Computed values

Cd2Zn4SeTe5 in #156 was studied in PBEsol, where its formation energy equals -0.4 eV per atom.
In2Al2N3As in #25 was studied in LAK (remark: doubtful: it includes the strain energy of another functional's geometry), where its formation energy equals -0.5 eV per atom.
HgCd4S2Se3 in #160 was studied in PBEsol, where its formation energy equals -0.5 eV per atom.
La4Au2Zn3Ag3 in #42 was studied in PBEsol, where its formation energy equals -0.5 eV per atom.